Computed values

LiUPuSe4 in Imma
functional: r²SCAN+rVV10
density of states at the Fermi level with spin-orbit coupling: 0.19 per eV per atom

LiSn2SeS3 in R-3m
functional: DFT-r2SCAN
density of states at the Fermi level with spin-orbit coupling: 0.35 per eV per atom

EuYTl2 in P4/mmm
functional: DFT-r2SCAN
density of states at the Fermi level with spin-orbit coupling: 0.71 per eV per atom

PdAu2Zn7 in P3m1
functional: DFT-r2SCAN
density of states at the Fermi level with spin-orbit coupling: 0.29 per eV per atom